DFT results

Ru, (10-10)-oriented surface, film thickness 9.3 Å by DFT-PBEsol => density of states within about 0.2 eV of the Fermi energy 1.241 states/eV per atom